TiBrI2 [Ama2] was studied in rVV10 (remark: doubtful: the k-mesh, or the interpolation on it, may be too coarse), where its total magnetic moment per atom equals 0.0 μB per atom.
Within mBEEF, CuSiO3 [Pmma] (-2.4% biaxial strain in the (001) plane) (remark: not the ground state) is found to have a total magnetic moment per atom of 0.2 μB per atom.